First-principles data

When the junction between AlAs1−xPx (x = 0.0625) and In0.3125Al0.6875As0.625P0.375 on GaAs(001) is calculated with HSE06 + spin-orbit coupling, the conduction band offset of the second layer with respect to the first layer is 0.069 eV, the valence band offset of the first layer with respect to the second layer is -0.131 eV, the calculated band gap Eg of the first layer is 1.987 eV and the calculated band gap Eg of the second layer is 1.925 eV.